Computed values

Within HSE06 ΔSCF on r²SCAN+rVV10 geometries, a surface Si atom (bonded to 3 Si, and to N of the adsorbate; 1.4 Å below the adsorbate-free surface's top heavy atom) beside reacted Ta(NMe2)5 (split into C8H24FN4Ta (with F from the slab, with no bond to the surface) and C2H6N (on Si)) on F-terminated Si(100)-(2×1) (one F per dimer atom) (0.85 nm⁻² coverage) (remark: its lab check passed, but had no case like this; other products may be lower; less sure, as electrons probably drifted into a level that the hole pulls down) is found to have a Si 2p3/2 core-level binding energy (CLBE, from the surface's pre-adsorption vacuum level, aligned to one measured peak) of 106.35 eV and a ΔEB(Si 2p3/2) relative to the substrate line of 0.63 eV.